Computed values

When the Al vacancy on Al/Cu-terminated C2/m CuAl(001) (ideal cut, lowest-energy termination, cell with β = 125°) is calculated with PBEsol + transition-state theory with r2SCAN vibrations (remark: the same calculation in r2SCAN missed its lab check on pure metals' adatoms; its lowest form is Cu vacancy plus Cu on Al's site), the log10 of the defect's own diffusion coefficient in cm²/s at 300 °C (along [0-10]) is -10.3, the log10 of the surface mass-transport diffusivity δD in cm³/s at 100 °C (along [0-10], stoichiometric crystal) is -34.4, the log10 of the surface mass-transport diffusivity δD in cm³/s at 300 °C (along [0-10], stoichiometric crystal) is -25.6 and the log10 of the surface mass-transport diffusivity δD in cm³/s at 400 °C (along [0-10], stoichiometric crystal) is -23.2.
We ran RPBE + transition-state theory with r2SCAN vibrations on Zr on Si's site paired with one Si vacancy in ZrSi2 (space group Cmcm) (remark: the same calculation in r2SCAN missed its lab check on diffusion in compounds; a lower path may exist) and found that its log10 of the defect's own diffusion coefficient in cm²/s at 300 °C (along b) is -22.5.
When Al–V vacancy pair in Al3V (space group No. 139) (D0_22 structure) is calculated with PBEsol + transition-state theory with r2SCAN vibrations (remark: the same calculation in r2SCAN missed its lab check on diffusion in compounds; a lower path may exist; uses lower magnetic states in which it wasn't relaxed), the log10 of the defect's own diffusion coefficient in cm²/s at 300 °C (along c) is -24.5.
When the aluminum vacancy in Al2Lu (space group No. 227) is calculated with PBEsol + transition-state theory with r2SCAN vibrations (remark: the same calculation in r2SCAN missed its lab check on diffusion in compounds), the log10 of the defect's own diffusion coefficient in cm²/s at 300 °C is -8.1.
When the Mo adatom on Mo/Si-terminated A15 Mo3Si(211) (most stable termination, unreconstructed) is calculated with RPBE + transition-state theory with r2SCAN vibrations (remark: the same calculation in r2SCAN missed its lab check on pure metals' adatoms; this ideal face wouldn't be stable in equilibrium), the log10 of the defect's own diffusion coefficient in cm²/s at 300 °C (along [01-1]) is -15.6, the log10 of the surface mass-transport diffusivity δD in cm³/s at 100 °C (along [01-1], stoichiometric crystal) is -41.7, the log10 of the surface mass-transport diffusivity δD in cm³/s at 300 °C (along [01-1], stoichiometric crystal) is -30.5 and the log10 of the surface mass-transport diffusivity δD in cm³/s at 400 °C (along [01-1], stoichiometric crystal) is -27.4.
When the Al adatom on the Al/Ni-terminated (211) surface of CsCl-type NiAl (without surface reconstruction) is calculated with PBEsol + transition-state theory with r2SCAN vibrations (remark: the same calculation in r2SCAN missed its lab check on pure metals' adatoms), the log10 of the defect's own diffusion coefficient in cm²/s at 300 °C (along [01-1]) is -13.4, the log10 of the surface mass-transport diffusivity δD in cm³/s at 100 °C (along [01-1], stoichiometric crystal) is -30.1, the log10 of the surface mass-transport diffusivity δD in cm³/s at 300 °C (along [01-1], stoichiometric crystal) is -22.8 and the log10 of the surface mass-transport diffusivity δD in cm³/s at 400 °C (along [01-1], stoichiometric crystal) is -20.7.
When interstitial Y in YSi (space group Cmcm) is calculated with PBEsol + transition-state theory with r2SCAN vibrations (remark: the same calculation in r2SCAN missed its lab check on diffusion in compounds), the log10 of the defect's own diffusion coefficient in cm²/s at 300 °C (along c) is -12.4.
When the Nb adatom on the C40 NbSi2(10-10) slab terminated by a layer of Si atoms (surface atoms repositioned to the most stable arrangement identified in the cell of the ideal termination) is calculated with RPBE + transition-state theory with r2SCAN vibrations (remark: the same calculation in r2SCAN missed its lab check on pure metals' adatoms; its lowest form is Nb on Si's site plus Si adatom; a lower path may exist; may not be converged with the cell's size), the log10 of the defect's own diffusion coefficient in cm²/s at 300 °C (along [010]) is -16.1, the log10 of the surface mass-transport diffusivity δD in cm³/s at 100 °C (along [010], stoichiometric crystal) is -49.9, the log10 of the surface mass-transport diffusivity δD in cm³/s at 300 °C (along [010], stoichiometric crystal) is -35.7 and the log10 of the surface mass-transport diffusivity δD in cm³/s at 400 °C (along [010], stoichiometric crystal) is -31.8.
When W_Si–V_Si defect complex in W5Si3 (space group No. 140) is calculated with PBEsol + transition-state theory with r2SCAN vibrations (remark: the same calculation in r2SCAN missed its lab check on diffusion in compounds; a lower path may exist), the log10 of the defect's own diffusion coefficient in cm²/s at 300 °C (in the basal plane) is -46.7.
We ran RPBE + transition-state theory with r2SCAN vibrations on a silicon self-interstitial in CaSi2 (space group No. 166) (remark: the same calculation in r2SCAN missed its lab check on diffusion in compounds; the barrier is too low for transition-state theory) and found that its log10 of the defect's own diffusion coefficient in cm²/s at 300 °C (in the basal plane) is -3.1.
We ran RPBE + transition-state theory with r2SCAN vibrations on Si_Sc–V_Sc defect complex in ScSi (space group No. 63) (remark: the same calculation in r2SCAN missed its lab check on diffusion in compounds; its lowest form is 2 × Sc vacancy plus Si interstitial; a lower path may exist) and found that its log10 of the defect's own diffusion coefficient in cm²/s at 300 °C (along a) is -16.4.
When Al-Hf divacancy in Al3Hf (space group I4/mmm) (D022 structure) is calculated with PBEsol + transition-state theory with r2SCAN vibrations (remark: the same calculation in r2SCAN missed its lab check on diffusion in compounds), the log10 of the defect's own diffusion coefficient in cm²/s at 300 °C (in the basal plane) is -14.1.
We ran PBEsol + transition-state theory with r2SCAN vibrations on the iridium vacancy in IrAl (space group No. 221) (remark: the same calculation in r2SCAN missed its lab check on diffusion in compounds) and found that its log10 of the defect's own diffusion coefficient in cm²/s at 300 °C is -40.4.
When the aluminum vacancy on the Al/Sc-terminated (100) surface of Cu3Au-type Al3Sc (most stable termination, unreconstructed) is calculated with PBEsol + transition-state theory with r2SCAN vibrations (remark: the same calculation in r2SCAN missed its lab check on pure metals' adatoms; uses lower magnetic states in which it wasn't relaxed), the log10 of the defect's own diffusion coefficient in cm²/s at 300 °C is -21.7, the log10 of the surface mass-transport diffusivity δD in cm³/s at 100 °C (stoichiometric crystal) is -56.3, the log10 of the surface mass-transport diffusivity δD in cm³/s at 300 °C (stoichiometric crystal) is -38.9 and the log10 of the surface mass-transport diffusivity δD in cm³/s at 400 °C (stoichiometric crystal) is -34.1.
When the Al adatom on Al-terminated D513 Ni2Al3(10-10) (most stable termination, unreconstructed) is calculated with PBEsol + transition-state theory with r2SCAN vibrations (remark: the same calculation in r2SCAN missed its lab check on pure metals' adatoms), the log10 of the defect's own diffusion coefficient in cm²/s at 300 °C (along [010]) is -7.4.
When interstitial Al in Al3Ti (space group I4/mmm) (D022 structure) is calculated with RPBE + transition-state theory with r2SCAN vibrations (remark: the same calculation in r2SCAN missed its lab check on diffusion in compounds), the log10 of the defect's own diffusion coefficient in cm²/s at 300 °C (in the basal plane) is -10.6.
We ran RPBE + transition-state theory with r2SCAN vibrations on the Al adatom on Al-terminated CsCl-type RuAl(111) (ideal cut, lowest-energy termination) (remark: the same calculation in r2SCAN missed its lab check on pure metals' adatoms; this ideal face wouldn't be stable in equilibrium; uses lower magnetic states in which it wasn't relaxed) and found that its log10 of the defect's own diffusion coefficient in cm²/s at 300 °C is -9.4.
We ran RPBE + transition-state theory with r2SCAN vibrations on the Mo vacancy on Al/Mo-terminated A15 Mo3Al(100) (most stable termination, unreconstructed) (remark: the same calculation in r2SCAN missed its lab check on pure metals' adatoms; a lower path may exist; this ideal face wouldn't be stable in equilibrium) and found that its log10 of the defect's own diffusion coefficient in cm²/s at 300 °C (along the faster of two perpendicular surface axes) is -13.4, its log10 of the surface mass-transport diffusivity δD in cm³/s at 100 °C (along the faster of two perpendicular surface axes, stoichiometric crystal) is -40.6, its log10 of the surface mass-transport diffusivity δD in cm³/s at 300 °C (along the faster of two perpendicular surface axes, stoichiometric crystal) is -29.5 and its log10 of the surface mass-transport diffusivity δD in cm³/s at 400 °C (along the faster of two perpendicular surface axes, stoichiometric crystal) is -26.4.
When Ru vacancy pair in Ru (space group No. 194) is calculated with PBEsol + transition-state theory with r2SCAN vibrations (remark: the same calculation in r2SCAN missed its lab check on diffusion in compounds, but not in pure metals), the log10 of the defect's own diffusion coefficient in cm²/s at 300 °C (along c) is -13.8.
When the Pd vacancy on Pd/Si-terminated Fe2P-type Pd2Si(10-10) (ideal cut, lowest-energy termination) is calculated with PBEsol + transition-state theory with r2SCAN vibrations (remark: the same calculation in r2SCAN missed its lab check on pure metals' adatoms; the vibrations may not be converged with the k-points; a lower path may exist; the crystal distorts easily, so it may depend on the cell; may be far off, as the crystal is nearly unstable), the log10 of the defect's own diffusion coefficient in cm²/s at 300 °C (across [001]) is -14.1, the log10 of the surface mass-transport diffusivity δD in cm³/s at 100 °C (across [001], stoichiometric crystal) is -36.2, the log10 of the surface mass-transport diffusivity δD in cm³/s at 300 °C (across [001], stoichiometric crystal) is -27.0 and the log10 of the surface mass-transport diffusivity δD in cm³/s at 400 °C (across [001], stoichiometric crystal) is -24.5.
When the lutetium vacancy defect on the (010)-oriented surface of CrB-type LuSi terminated by Lu atoms (most stable termination, unreconstructed) is calculated with r2SCAN + transition-state theory with r2SCAN vibrations (remark: this method missed its lab check on pure metals' adatoms; uses lower magnetic states in which it wasn't relaxed; this ideal face wouldn't be stable in equilibrium), the log10 of the defect's own diffusion coefficient in cm²/s at 300 °C (across [001]) is -27.8, the log10 of the surface mass-transport diffusivity δD in cm³/s at 100 °C (across [001], stoichiometric crystal) is -55.7, the log10 of the surface mass-transport diffusivity δD in cm³/s at 300 °C (across [001], stoichiometric crystal) is -39.5 and the log10 of the surface mass-transport diffusivity δD in cm³/s at 400 °C (across [001], stoichiometric crystal) is -35.0.
When V_Pd-V_Al divacancy in Pd2Al3 (space group No. 164) is calculated with r2SCAN + transition-state theory with r2SCAN vibrations (remark: this method missed its lab check on diffusion in compounds; a lower path may exist; an unusually large prefactor, for which the harmonic approximation is untested), the log10 of the defect's own diffusion coefficient in cm²/s at 300 °C (in the basal plane) is -12.5.
We ran r2SCAN + transition-state theory with r2SCAN vibrations on Ni_Si–V_Si defect complex in NiSi (space group No. 62) (remark: this method missed its lab check on diffusion in compounds; its lowest form is Ni vacancy plus 2 × Ni on Si's site; a lower path may exist; uses lower magnetic states in which it wasn't relaxed) and found that its log10 of the defect's own diffusion coefficient in cm²/s at 300 °C (along a) is -14.8.
We ran RPBE + transition-state theory with r2SCAN vibrations on a zirconium self-interstitial in Al3Zr (space group No. 221) (remark: the same calculation in r2SCAN missed its lab check on diffusion in compounds) and found that its log10 of the defect's own diffusion coefficient in cm²/s at 300 °C is -17.1.